[r2SCAN on HSE06 geometries] α-Al2O3 (R-3c), C on Al's site next to Ga on Al's site, charge 0, spin 1/2, about C1 symmetry, nucleus: Al with 6 O at 1.75 to 2.17 Å, 3.15 Å from the atom with the most spin, mean of 2 alike (remark: this charge is never the stable one; the isotropic part lacks core polarization): isotropic ²⁷Al hyperfine coupling a = 15.3 MHz, axial ²⁷Al hyperfine coupling b (A∥ = a + 2b) = 1.41 MHz
[PBEsol on HSE06 geometries] wurtzite AlN (P63mc), C on N's site next to O on N's site, charge +1, spin 1/2, about C1 symmetry, nucleus: Al with 3 N at 1.87 to 1.91 Å and 1 C at 1.95 Å, 1.95 Å from the atom with the most spin (remark: the isotropic part lacks core polarization): isotropic ²⁷Al hyperfine coupling a = -1.55 MHz, axial ²⁷Al hyperfine coupling b (A∥ = a + 2b) = 6.21 MHz